Computed values

[DFT-PBE] Y2GeSiO7 [Cm], N substituting for O (site 5 of 5), 1 in 21 (remark: doubtful): largest spin moment on one atom = 0.278 μB
[DFT-r2SCAN] NbTiO4 [Cm] (remark: doubtful): density of states within about 0.4 eV of the Fermi level = 0.369 states/eV per atom